Computed values

1. Mn2CoNi [Pmmm, orthorhombic], (001) biaxial strain, ε = +1%: AM05 DOS within ~0.4 eV of E_F 1.314 states/eV per atom, largest local spin magnetic moment μ_spin 2.213 Bohr magnetons